Formula	Symmetry	Functional	E_f [eV per atom]
CaIr6Si4	P-6m2	r²SCAN	-0.8
La2PdPtSi4	#38	r²SCAN	-1.0
PtSn3Y3	#12	r²SCAN	-1.0
Pd8Sn2Te	#139	r²SCAN	-0.4
MgNi2P	#63	r²SCAN	-0.5
W2Rh9Ga	P4/mmm	r²SCAN	-0.3
Cs2NaGdBr6	Fm-3m	r2SCAN+rVV10	-2.1
Ca2Pd3PtSb4	#115	r²SCAN	-0.7